{"compound": "tetragonal (P42/nmc) Hf0.5Zr0.5O2 with Mg on 6.25% of the cation sites and compensating vacancies on 3.12% of the O sites", "system": "clamped to the polar phase's (001) plane at 0% biaxial strain, in its own lowest orientation, one quasi-random Hf15Zr15Mg2O62 cell", "method": "HSE06 on r²SCAN+rVV10 geometries", "remark": "the same calculation in r2SCAN+rVV10 missed its lab check", "film energy relative to the polar orthorhombic phase (Pca2_1) film [meV per formula unit]": 10.2}
{"compound": "Si4O5N2 on Si(001)", "system": "Si atom (bonded to 1 O at 1.68 Å and 3 Si at 2.33 to 2.44 Å; bonded to the added O; 0.9 Å into the Si from the interface) at a Si dangling bond (backed by three Si, a model of the Pb1 centre) with added O (charge +1; 0.5 Å into the Si from the interface) in a stack", "method": "r²SCAN ΔSCF on HSE06 geometries", "remark": "atoms' shifts narrowly missed their lab check; one small model of the interface; the frozen core made Si's shifts 12% too large in test molecules", "Si 2p chemical shift relative to the same atom in the absence of the defect [eV]": 1.54}
{"compound": "HfO2", "space_group": "Pca21", "system": "C on O's site next to interstitial H, charge +3, at a 3-fold site of O, C1 symmetry, local vibrational mode: the 3rd highest of 5, a bend or wag of H across its bond to C", "method": "HSE06 at r²SCAN's lattice", "ν_harm [cm-1]": 1207}
{"compound": "clean InAs(110) surface", "system": "etch step HF(g) → F (on 1 In) + H (on 1 As) (HF splitting its H-F bond, starting over In and As), 1.57 nm² slab model", "method": "rev-vdW-DF2//r²SCAN+rVV10", "remark": "not checked against measurements", "pre-reaction adsorption energy (negative = favorable) [eV]": -0.48, "relative energy of the product (separated reactants = 0) [eV]": -0.34, "energy of the same dissociation from the separated reactants to its lowest product found, which may be bonded otherwise than in the equation [eV]": -0.50}